Computed values

- La4NdRu4As2P2O6 (space group I4/mmm): r²SCAN (remark: 4f moments left out) net magnetization 0.0 μB per atom